{"compound": "CoCl2(10-14) surface", "system": "reaction Co(CH3CN)2* + 2 Cl* → Co vacancy + CoCl2(CH3CN)2(g) at a top Co atom (originally bonded to 5 Cl), simulation cell with a 1.49 nm² cross-section parallel to the surface", "method": "RPBE//r2SCAN+rVV10", "remark": "not checked against measurements", "ΔE_des of the etch product [eV]": -0.22}
{"compound": "MgF2(110)", "system": "reaction Mg(NH3)* + 2 F* → Mg vacancy + MgF2(NH3)(g) at a top Mg atom (originally bonded to 5 F), 1.58 nm² cell", "method": "HSE06-D3(BJ)//r2SCAN+rVV10", "remark": "not checked against measurements", "ΔE_des of the etch product [eV]": 6.07}
{"compound": "amorphous Al2O3 film surface carrying 7.2 fluorine atoms per nm²", "system": "reaction AlI3* → Al vacancy + AlI3(g) at a top Al atom (originally bonded to 2 O and 2 F), simulation cell with a 1.11 nm² cross-section parallel to the surface", "method": "HSE06-D3(BJ)//r2SCAN+rVV10", "remark": "not checked against measurements; a state may be metastable; one patch of a glass that a learned potential made; the surface is metastable, as it has a lower form", "ΔE_des of the etch product [eV]": 2.33}
{"compound": "AlOF in the amorphous phase", "system": "reaction Al(py)* + 3 F* → Al vacancy + AlF3(py)(g) (py = pyridine) at a top Al atom (originally bonded to 4 F and 2 O), surface: rebuilt, cell area: 1.39 nm²", "method": "HSE06-D3(BJ)//r2SCAN+rVV10", "remark": "not checked against measurements; a state may be metastable; one site of one small amorphous model", "ΔE_des of the etch product [eV]": 4.75}
{"compound": "ZnF2(110) surface", "system": "reaction Zn(py)* + 2 F* → Zn vacancy + ZnF2(py)(g) (py = pyridine) at a top Zn atom (originally bonded to 5 F), simulation cell with a 1.65 nm² cross-section parallel to the surface", "method": "ωB97M-V//r2SCAN+rVV10", "remark": "not checked against measurements", "ΔE_des of the etch product [eV]": 4.39}
{"compound": "chlorinated monoclinic HfO2(-111), with 9.2 Cl per nm²", "system": "reaction Hf(hfac)2* + 2 Cl* → Hf vacancy + HfCl2(hfac)2(g) at a top Hf atom (originally bonded to 4 O and 3 Cl), 1.31 nm² cell", "method": "rev-vdW-DF2//r2SCAN+rVV10", "remark": "not checked against measurements; includes the strain of a crowded layer; may include a rearrangement of the surface", "ΔE_des of the etch product [eV]": 1.30}
{"compound": "Cu(111) + adatom", "system": "reaction CuI(PMe3)* → CuI(PMe3)(g) at the added Cu atom (originally bonded to 3 Cu), simulation cell with a 1.37 nm² cross-section parallel to the surface", "method": "r2SCAN+rVV10", "remark": "not checked against measurements", "ΔE_des of the etch product [eV]": 2.56}
{"compound": "ScF3(100) slab at its fivefold-coordinated site", "system": "reaction Sc(NH3)* + 3 F* → Sc vacancy + ScF3(NH3)(g) at a top Sc atom (originally bonded to 5 F), simulation cell with a 1.62 nm² cross-section parallel to the surface", "method": "RPBE//r2SCAN+rVV10", "remark": "not checked against measurements; the vacancy's form may be peculiar to r2SCAN+rVV10", "ΔE_des of the etch product [eV]": 4.62}
{"compound": "NiCl2(10-14) surface", "system": "reaction Ni(SMe2)2* + 2 Cl* → Ni vacancy + NiCl2(SMe2)2(g) at a top Ni atom (originally bonded to 5 Cl), simulation cell with a 1.44 nm² cross-section parallel to the surface", "method": "r2SCAN+rVV10", "remark": "not checked against measurements; another spin state is close in energy", "ΔE_des of the etch product [eV]": 2.87}
{"compound": "AgCl(100) surface", "system": "reaction Ag* + Cl* → Ag vacancy + AgCl(g) at a top Ag atom (originally bonded to 4 Cl), simulation cell with a 1.81 nm² cross-section parallel to the surface", "method": "ωB97M-V//r2SCAN+rVV10", "remark": "not checked against measurements; the whole slab distorted, so it may not be the real surface", "ΔE_des of the etch product [eV]": 3.15}
{"compound": "fluorinated anatase TiO2(101), with 10.3 F per nm²", "system": "reaction Ti(hfac)2* + 2 F* → Ti vacancy + TiF2(hfac)2(g) at a top Ti atom (originally bonded to 4 O and 2 F), 1.16 nm² cell", "method": "r2SCAN+rVV10", "remark": "not checked against measurements; a state may be metastable; crowded by its periodic images", "ΔE_des of the etch product [eV]": 2.44}
{"compound": "pristine bixbyite In2O3(111) surface", "system": "reaction InCl3(py)2* + 3 H* (on O) → In vacancy holding 3 H + InCl3(py)2(g) (py = pyridine) at a top In atom (originally bonded to 5 O), simulation cell with a 1.78 nm² cross-section parallel to the surface", "method": "rev-vdW-DF2//r2SCAN+rVV10", "remark": "not checked against measurements; a state may be metastable", "ΔE_des of the etch product [eV]": 2.42}
{"compound": "HfF4(100)", "system": "reaction Hf(SCH3)* + 3 F* → Hf vacancy + HfF3(SCH3)(g) at a top Hf atom (originally bonded to 6 F), 1.52 nm² cell", "method": "ωB97M-V//r2SCAN+rVV10", "remark": "not checked against measurements", "ΔE_des of the etch product [eV]": 4.00}
{"compound": "SnF4(001)", "system": "reaction Sn(acac)3* + F* → Sn vacancy + SnF(acac)3(g) at a top Sn atom (originally bonded to 6 F), 1.65 nm² cell", "method": "rev-vdW-DF2//r2SCAN+rVV10", "remark": "not checked against measurements; a state may be metastable; crowded by its periodic images", "ΔE_des of the etch product [eV]": 3.21}
{"compound": "fluorinated β-Ga2O3 (010) surface with an F coverage of 11.6 nm⁻²", "system": "reaction Ga(OH)* + 2 F* → Ga vacancy + GaF2(OH)(g) at a top Ga atom (originally bonded to 3 F and 2 O), simulation cell with a 1.37 nm² cross-section parallel to the surface", "method": "rev-vdW-DF2//r2SCAN+rVV10", "remark": "not checked against measurements; the surface is metastable, as it has a lower form", "ΔE_des of the etch product [eV]": 4.25}
{"compound": "δ-phase ZnCl2(100)", "system": "reaction Zn(en)* + 2 Cl* → Zn vacancy + ZnCl2(en)(g) (en = ethylenediamine) at a top Zn atom (originally bonded to 4 Cl), simulation cell with a 1.82 nm² cross-section parallel to the surface", "method": "RPBE//r2SCAN+rVV10", "remark": "not checked against measurements", "ΔE_des of the etch product [eV]": 0.48}